compound & system & theory & average P–Ga bond length over 4 bonds to the defect P [Å] \\
\hline
α-gallium nitride & P-vacancy pair (P$_{N}$–V$_{N}$), Cs-symmetric defect, net charge +3 & HSE06 at r2SCAN's lattice & 2.222 \\